First-principles data

| compound | symmetry | case | method | remark | result | observed |
|---|---|---|---|---|---|---|
| trigonal bismuth tellurium iodide | P3̄m1 | - | optB86b-vdW | - | volumetric mass density 6.72 g cm⁻³ | BiTeI (P3m1): density = 6.91 g/cm³ (experimental density) |
| orthorhombic Ba₇Ga₄Sb₉ | Pmmn | - | r2SCAN+rVV10, for the best-conducting or the mean polarisation | - | interband onset energy (interband ε₂ = 1, best-conducting or average polarisation) 0.67 eV | - |
| KC2O3F3 | Pm | element: O | r2SCAN, with a core hole | - | average O 1s binding energy (core-hole method) 531.40 eV; span of 1s XPS binding energies over all oxygen sites 2.90 eV | - |
| rhombohedral BCa₂ClN₂ | R3̄m | gap: own, wavelength: 589, thickness: 500 | r2SCAN with independent particles and r2SCAN's gap, where absorption reaches 1 per μm | by direct transitions alone, 1.04 eV above the indirect gap | photon energy at which the absorption coefficient reaches 1 μm⁻¹ 4.58 eV | - |
| hexagonal MgN₂Ta | P6₃/mmc | - | r2SCAN meta-GGA | - | volumetric mass density 9.34 g cm⁻³; formation energy ΔEcp relative to the most competing phases 67 meV atom⁻¹; cohesive energy 6.11 eV/atom; N(EF) 0.32 per eV per atom | - |
| orthorhombic RuTh | Cmcm | - | GGA-PBEsol | - | maximum-to-minimum directional resistivity ratio 3.50; electron-phonon resistivity at 300 K along the direction of highest conductivity 17.26 μΩ cm; electrical resistivity of a square nanowire 8 nm wide at 300 K 29.3 μΩ cm; electron mean free time in the Drude model at 300 K 11.2 fs; ħω_p (PBEsol) 4.34 eV; electron-phonon resistivity at 77 K in the Ziman approximation 4.71 μΩ cm | - |
| cubic ordered Sr₀.₅Ca₀.₅Hg | Fm3̄m | - | GGA-PBEsol | - | formation energy -0.58 eV/atom | - |
| PrAgSn | P63mc | - | r2SCAN, Reuss's bound at 300 K | - | bulk modulus in the Reuss approximation at T = 300 K from the r2SCAN meta-GGA 65.7 GPa | - |
| monoclinic thallium tetrachloroaurate | C2/c | - | HSE06 hybrid DFT | - | computed direct band gap 2.33 eV | - |
| trigonal LaO₆SiTa | P312 | - | an optimally tuned hybrid (PBE-based) | - | optimally tuned short-range exact-exchange fraction 27.7 %; spread of the Wannier function used for tuning 1.07 Å² | - |
| rhombohedral CrF₆Mg | R3̄ | - | r2SCAN+U | - | formation energy -3.11 eV/atom | - |
| monoclinic FeKSe₂ | C2/c | - | r2SCAN+rVV10, averaged at 300 K | - | ⟨mh*⟩ 1.12 m_e | - |
| rhombohedral CClLa₂ | R3̄m | - | PBEsol with the coupling to phonons | - | Sommerfeld coefficient 5.23 mJ/(mol K²) | - |
| tetragonal Co₂Ge₂Sc | I4/mmm | - | r2SCAN meta-GGA | - | a* − b* 7 | - |
| hexagonal ZnZr₇ | P6̄m2 | - | GGA-PBEsol | - | electrical resistivity at 300 K 132.6 μΩ cm | - |
| trigonal AcBaGaSi₃ | P3m1 | - | r2SCAN meta-GGA | - | volumetric mass density 5.73 g cm⁻³; cohesive energy 4.29 eV/atom; N(EF) 0.397 per eV per atom | - |
| Sn3Sb5 | P-3m1 | - | r2SCAN meta-GGA | - | formation energy 0.05 eV/atom | - |
| triclinic CsO₆VW | P1 | - | r2SCAN meta-GGA | without LO-TO splitting | highest Γ-point phonon frequency 970 cm⁻¹ | - |
| monoclinic Ge₃PbSe₄ | Pm | - | optB86b-vdW | - | volumetric mass density 6.24 g cm⁻³; formation energy ΔEcp relative to the most competing phases 28 meV atom⁻¹ | - |
| LaHg2I3 | Cmcm | - | r2SCAN+rVV10, averaged at 300 K | - | ⟨mh*⟩ 0.28 m_e | - |
| Tc5ZnGa3Si6 | P1 | gap: G0W0, wavelength: 589, thickness: 500 | G0W0 from r2SCAN | - | computed G₀W₀ quasiparticle gap to which the spectrum is aligned 0.54 eV | - |
| tetragonal BaGeMg₂Sn | P4/nmm | - | r2SCAN+rVV10 | - | net spin moment 0.00 μ_B/atom | - |
| orthorhombic CeO₆Zr₂ | Pca2₁ | - | GGA-PBEsol | - | formation energy -3.47 eV/atom | - |
| KTl2InF6 | Fm-3m | - | HSE06, of the electrons alone, at long wavelengths | - | double refraction 0.000; optical index n 1.570 | - |